Computed values

When a C atom (bonded to 3 H and C; C-C 1.48 Å) of intact adsorbed acetylacetone (enol) on hydroxylated m-HfO2(-111) with 2.3 terminal OH, 2.3 bridging OH and 2.3 H2O per nm² (coverage 0.76 per nm²) is calculated with PBEsol ΔSCF on r2SCAN+rVV10 geometries (remark: not checked against measurements; at best metastable, as a reacted form is lower), the core-level C 1s binding-energy shift (relative to C bonded to 3 H and C in gaseous Hacac, 1.49 Å from its heavy neighbour) is 0.16 eV.